First-principles data

The (010) surface plane of monoclinic As1 In3 P1 Sb1 [Cm, monoclinic] (film thickness 8.9 Å) was studied in SCAN (remark: doubtful: it includes the strain energy of another functional's geometry), where its E_surf equals 0.52 J/m^2.

The (100) surface of RuPdGe2 [P21] (9.8 Å film) was studied in PBE, where its E_surf equals 0.87 J/m^2.

Within PBEsol, the (001) surface plane of monoclinic Ge1 Ni1 Pd1 Si1 [P21, monoclinic] (film thickness 5.6 Å) is found to have an E_surf of 1.05 J/m^2.

The (100) surface of In5As4Sb [I-4m2] (8.8 Å film) was studied in PBE+D3 (remark: doubtful: it includes the strain energy of another functional's geometry), where its E_surf equals 0.60 J/m^2.

Within PBE, the (100) surface plane of tetragonal La1 Nb1 O8 Si2 [I-4m2, tetragonal] (film thickness 10.3 Å) (remark: doubtful: it includes the strain energy of another functional's geometry) is found to have an E_surf of 0.32 J/m^2.

The (001) surface plane of tetragonal C3 Nb1 Ta2 [I4/mmm, tetragonal] (film thickness 13.4 Å) was studied in PW91 (remark: doubtful: it includes the strain energy of another functional's geometry), where its E_surf equals 1.41 J/m^2.

The (110) surface plane of orthorhombic ordered Cd0.5Hg0.5Te [Pmc21, orthorhombic] (film thickness 11.9 Å) was studied in SevenNet-0 (machine-learned potential), where its E_surf equals 0.11 J/m^2.

The (0001) surface plane of rhombohedral Ag [R-3m, rhombohedral] (film thickness 14.2 Å) was studied in SCC-DFTB (tight binding), where its E_surf equals 1.08 J/m^2. Experiment gives Ag (Fm-3m) a mean surface energy of 1.14 J/m².